DFT results

| Compound | Space group | Theory | Hole mass (at 3° from [10−1]) [m_e] | Hole mass (at 3° from [101]) [m_e] | Hole mass (along b) [m_e] |
|---|---|---|---|---|---|
| Ba5SnTe6 | C2/m | r2SCAN+rVV10 | 2.0 | 4.8 | 7.0 |